## substitutional Zn on the Al site at the Σ3 (112)[1-10] symmetric tilt grain boundary of CsCl-type RhAl, one solute atom per 0.87 nm²
RPBE results
remark: not checked against measurements
solute segregation energy to the energetically preferred site from a substitutional site in bulk RhAl (negative if bound): -0.02 eV